DFT results

We ran GGA-PBEsol on the (001) surface of Hf2TiC2 in C2/m (5.9 Å film) and found that its surface energy is 2.25 J/m2.
When a (100)-oriented TaIr5 surface in Cmmm, #65 (7.7 Å slab) is calculated with MS0 (remark: doubtful: it includes the strain energy of another functional's geometry), the surface energy is 3.60 J/m2.
When a (311)-oriented antifluorite Mg2Si surface (11.4 Å slab) is calculated with HSE12s (remark: doubtful: it includes the strain energy of another functional's geometry), the surface energy is 1.24 J/m2.
When a (11-20)-oriented Na2SrO2 surface in P-3m1, #164 (7.5 Å slab) is calculated with r²SCAN+D3(BJ)-ATM, the surface energy is 1.06 J/m2.
We ran vdW-DF-C09 on the (100) surface of Cu2P in P4/nmm (10.9 Å film) (remark: doubtful: it includes the strain energy of another functional's geometry) and found that its surface energy is 1.38 J/m2.
When a (100)-oriented HfTaAu surface in P4/nmm, #129 (10.3 Å slab) is calculated with HSE06 hybrid DFT (remark: doubtful: it includes the strain energy of another functional's geometry), the surface energy is 2.27 J/m2.
We ran GGA-PBEsol on a (100)-oriented Ba2SrCl6 surface in Immm, #71 (10.1 Å slab) and found that its surface energy is 0.27 J/m2.
We ran PET-OMat-S (machine-learned potential) on a (110)-oriented Ir2PdGa3 surface in P4/mmm, #123 (6.2 Å slab) and found that its surface energy is 1.20 J/m2.
When a (100)-oriented PuPt2Si2 surface in P4/nmm, #129 (6.3 Å slab) is calculated with DFT-LDA (remark: not the ground state; doubtful: it includes the strain energy of another functional's geometry), the surface energy is 1.69 J/m2.
When a (001)-oriented AgAl surface in P21/m, #11 (13.3 Å slab) is calculated with HSEsol (remark: doubtful: it includes the strain energy of another functional's geometry), the surface energy is 1.09 J/m2.
We ran r²SCAN+SOC on the (10-10) surface of Na3Ba3PBi2 in P-62m (7.2 Å film) (remark: doubtful: it includes the strain energy of another functional's geometry) and found that its surface energy is 0.62 J/m2.
We ran BEEF-vdW on a (0001)-oriented Pt3Zn2 surface in R-3m, #166 (10.6 Å slab) (remark: doubtful: it includes the strain energy of another functional's geometry) and found that its surface energy is 1.04 J/m2.
We ran GGA-PBEsol on a (010)-oriented AgCu9 surface in C2/m, #12 (7.2 Å slab) and found that its surface energy is 1.71 J/m2.
When a (010)-oriented SrWO4 surface in P2/c, #13 (5.8 Å slab) is calculated with PET-OMat-S (machine-learned potential), the surface energy is 0.50 J/m2.
When a (010)-oriented PtAuAg2 surface in C2/m, #12 (7.1 Å slab) is calculated with DFT-LDA (remark: doubtful: it includes the strain energy of another functional's geometry), the surface energy is 1.82 J/m2.
We ran PET-OMat-S (machine-learned potential) on a (110)-oriented MoPt2Cu surface in P4/mmm, #123 (7.8 Å slab) and found that its surface energy is 2.19 J/m2.
We ran r²SCAN+rVV10 on a (010)-oriented Ba4Ag2O surface in P21/m, #11 (11.7 Å slab) (remark: doubtful: it includes the strain energy of another functional's geometry) and found that its surface energy is 0.46 J/m2.
We ran SevenNet-l3i5 (machine-learned potential) on a (110)-oriented LuNiAl2 surface in Cmcm, #63 (11.1 Å slab) and found that its surface energy is 1.49 J/m2.
We ran r2SCAN meta-GGA on a (001)-oriented Ta2Mn surface in I4/mmm, #139 (9.7 Å slab) and found that its surface energy is 3.35 J/m2.
We ran DFT-LDA on a (001)-oriented rock salt NpAs surface (8.6 Å slab) (remark: doubtful: it includes the strain energy of another functional's geometry) and found that its surface energy is 1.22 J/m2.
When a (110)-oriented In2AsSb surface in Pmc21, #26 (11.6 Å slab) is calculated with TM (remark: doubtful: it includes the strain energy of another functional's geometry), the surface energy is 0.44 J/m2.
We ran r²SCAN+SOC on the (11-20) surface of InAl2PSb2 in P3m1 (8.5 Å film) (remark: doubtful: it includes the strain energy of another functional's geometry) and found that its surface energy is 0.46 J/m2.
We ran DFT-LDA on a (100)-oriented In5GaP6 surface in C2, #5 (18.5 Å slab) (remark: doubtful: it includes the strain energy of another functional's geometry) and found that its surface energy is 0.81 J/m2.
When a (001)-oriented BaMgAg surface in Pnma, #62 (4.5 Å slab) is calculated with r²SCAN+SOC (remark: doubtful: it includes the strain energy of another functional's geometry), the surface energy is 0.49 J/m2.